Computed values

formula  space group  case  method  result
Ca4Zn2Al  R-3m  -  PBEsol  N(E) within ~0.2 eV of E_F 0.734 states/eV per atom
Zr2Ni4GaSb  P-3m1  +2% [1-100] uniaxial strain, lateral dimensions fixed  r²SCAN  N(E) within ~0.2 eV of E_F 0.518 states/eV per atom; strain energy E_s 4.999 meV/atom; applied uniaxial stress (σ > 0 for tension) 5.134 GPa
MgY2  I4/mmm  under biaxial strain of +0.75% in the (100) plane  HSE06  N(E) within ~0.2 eV of E_F 0.808 states/eV per atom; average band velocity magnitude at E_F 2.931 10⁵ m/s; strain energy E_s 0.778 meV/atom; half-trace of the in-plane stress tensor (compression negative) 0.541 GPa
ZrCo2Zn  Fm-3m  -  LDA  N(E) within ~0.2 eV of E_F 0.338 states/eV per atom; average band velocity magnitude at E_F 3.571 10⁵ m/s
LiMgPtBi  F-43m  keeping the LiMgPtSb lattice  LDA (VWN)  N(E) within ~0.2 eV of E_F 0.184 states/eV per atom; average band velocity magnitude at E_F 6.439 10⁵ m/s
HfTi5Si4  P4/m  -  WC  N(E) within ~0.2 eV of E_F 0.801 states/eV per atom
Sc3Ni2Ag3  P-62m  -  r²SCAN  N(E) within ~0.2 eV of E_F 0.673 states/eV per atom; Voigt–Reuss–Hill shear modulus 37.60 GPa; Hill-averaged Young's modulus 100.2 GPa; elastic constant C11 161.6 GPa; elastic constant C12 83.97 GPa; elastic constant C13 74.43 GPa
cobalt distannide  I4/mcm  under biaxial strain of +1.6% in the (100) plane  r²SCAN  N(E) within ~0.2 eV of E_F 0.484 states/eV per atom; strain energy E_s 6.934 meV/atom; half-trace of the in-plane stress tensor (compression negative) 3.669 GPa